r2SCAN+rVV10 gives Ga–Ge–Se glass (10 at.% Ga, 25 at.% Ge and 65 at.% Se) (remark: a learned potential made the glass) an electronic dielectric constant of 6.34 and a static dielectric constant of 9.40. r2SCAN+rVV10 gives hafnium titanium oxide glass (Ti/(Hf+Ti) = 0.36) (remark: a learned potential made the glass) an electronic dielectric constant of 4.73 and a static dielectric constant of 22.2. r2SCAN+rVV10 gives amorphous Si65B35 oxynitride with 65% N (remark: a learned potential made the glass) an electronic dielectric constant of 3.28 and a static dielectric constant of 6.07. r2SCAN+rVV10 predicts that SiCaTiAlOx glass (Si:Ca:Ti:Al = 58:16:15:11) (remark: a learned potential made the glass) has an electronic dielectric constant of 2.72 and a static dielectric constant of 7.20. r2SCAN+rVV10 gives amorphous Si55H37N8 at 2.264 g/cm³ (remark: a learned potential made the glass) an electronic dielectric constant of 10.9 and a static dielectric constant of 13.7. r2SCAN+rVV10 predicts that amorphous Si46N33H21 at 2.543 g/cm³ (remark: a learned potential made the glass) has an electronic dielectric constant of 6.55 and a static dielectric constant of 10.5. r2SCAN+rVV10 gives Ge–Se–S glass (23 at.% Ge, 46 at.% Se and 31 at.% S) (remark: a learned potential made the glass) an electronic dielectric constant of 5.48 and a static dielectric constant of 6.91. r2SCAN+rVV10 predicts that indium zinc tin oxide glass (In0.43Zn0.39Sn0.18O1.395) (remark: a learned potential made the glass) has an electronic dielectric constant of 4.40 and a static dielectric constant of 15.0. r2SCAN+rVV10 predicts that GeAsSe glass (atomic ratio Ge:As:Se = 20:40:40) (remark: a learned potential made the glass) has an electronic dielectric constant of 9.39 and a static dielectric constant of 12.5. r2SCAN+rVV10 predicts that SiBPOx glass (Si:B:P = 50:30:20) (remark: a learned potential made the glass) has an electronic dielectric constant of 2.22 and a static dielectric constant of 4.11. r2SCAN+rVV10 gives amorphous Al57B22Ge16Ti5 oxide (remark: a learned potential made the glass) an electronic dielectric constant of 2.83 and a static dielectric constant of 8.03. r2SCAN+rVV10 predicts that SiBCaOx glass (Si:B:Ca = 41:34:25) (remark: a learned potential made the glass) has an electronic dielectric constant of 2.44 and a static dielectric constant of 6.31. r2SCAN+rVV10 gives SiSrOx glass (Si:Sr = 91:9) (remark: a learned potential made the glass) an electronic dielectric constant of 2.24 and a static dielectric constant of 4.65. r2SCAN+rVV10 predicts that HfLuOx glass (Hf:Lu = 73:27) (remark: a learned potential made the glass) has an electronic dielectric constant of 4.19 and a static dielectric constant of 18.1. r2SCAN+rVV10 predicts that ZnSiWSnOx glass (Zn:Si:W:Sn = 35:30:20:15) (remark: a learned potential made the glass) has an electronic dielectric constant of 3.20 and a static dielectric constant of 8.73. r2SCAN+rVV10 gives LaHfZrOx glass (La:Hf:Zr = 46:37:17) (remark: a learned potential made the glass) an electronic dielectric constant of 4.37 and a static dielectric constant of 24.6. r2SCAN+rVV10 predicts that amorphous B67Si33 oxynitride with 26% N (remark: a learned potential made the glass) has an electronic dielectric constant of 2.53 and a static dielectric constant of 4.32. r2SCAN+rVV10 predicts that Zr-Al-Y-O-N glass (cation ratio Zr:Al:Y = 57:27:16, N/(N+O) = 0.1) (remark: a learned potential made the glass) has an electronic dielectric constant of 4.47 and a static dielectric constant of 21.5. r2SCAN+rVV10 gives GaGeWOx glass (Ga:Ge:W = 52:28:20) (remark: a learned potential made the glass; the cells have voids) an electronic dielectric constant of 3.16 and a static dielectric constant of 9.61. r2SCAN+rVV10 predicts that Ge–As–Sb–Se glass (12 at.% Ge, 31 at.% As, 9 at.% Sb and 48 at.% Se) (remark: a learned potential made the glass) has an electronic dielectric constant of 9.07 and a static dielectric constant of 14.0. r2SCAN+rVV10 predicts that AlTiLaOx glass (Al:Ti:La = 79:14:7) (remark: a learned potential made the glass) has an electronic dielectric constant of 3.29 and a static dielectric constant of 12.1. r2SCAN+rVV10 gives SiLiSrOx glass (Si:Li:Sr = 50:25:25) (remark: a learned potential made the glass) an electronic dielectric constant of 2.55 and a static dielectric constant of 7.97. r2SCAN+rVV10 gives Al-Zr-Hf-O-N glass (cation ratio Al:Zr:Hf = 56:26:18, N/(N+O) = 0.5) (remark: a learned potential made the glass) an electronic dielectric constant of 4.86 and a static dielectric constant of 17.6. r2SCAN+rVV10 predicts that SiAlOx glass (Si:Al = 75:25) (remark: a learned potential made the glass) has an electronic dielectric constant of 2.21 and a static dielectric constant of 4.28. r2SCAN+rVV10 gives zinc indium tin oxide glass (Zn0.65In0.25Sn0.1O1.225) (remark: a learned potential made the glass) an electronic dielectric constant of 4.46 and a static dielectric constant of 14.5. r2SCAN+rVV10 predicts that tin zinc indium oxide glass (Sn0.4Zn0.36In0.24O1.52) (remark: a learned potential made the glass) has an electronic dielectric constant of 4.38 and a static dielectric constant of 15.1. r2SCAN+rVV10 gives ZrTiBiOx glass (Zr:Ti:Bi = 65:22:13) (remark: a learned potential made the glass) an electronic dielectric constant of 5.02 and a static dielectric constant of 27.6. r2SCAN+rVV10 predicts that Al-Y-Si-B-O-N glass (cation ratio Al:Y:Si:B = 47:26:14:13, N/(N+O) = 0.32) (remark: a learned potential made the glass) has an electronic dielectric constant of 3.53 and a static dielectric constant of 11.4. r2SCAN+rVV10 predicts that YScZrHfOx glass (Y:Sc:Zr:Hf = 63:21:9:7) (remark: a learned potential made the glass) has an electronic dielectric constant of 4.07 and a static dielectric constant of 18.4. r2SCAN+rVV10 predicts that Si0.473C0.231N0.297:H glass (9 at.% H, density 2.429 g/cm³) (remark: a learned potential made the glass) has an electronic dielectric constant of 5.23 and a static dielectric constant of 8.91. r2SCAN+rVV10 gives ZnGeInOx glass (Zn:Ge:In = 68:19:13) (remark: a learned potential made the glass) an electronic dielectric constant of 3.98 and a static dielectric constant of 12.7. r2SCAN+rVV10 predicts that TaZrOx glass (Ta:Zr = 57:43) (remark: a learned potential made the glass) has an electronic dielectric constant of 4.54 and a static dielectric constant of 22.3.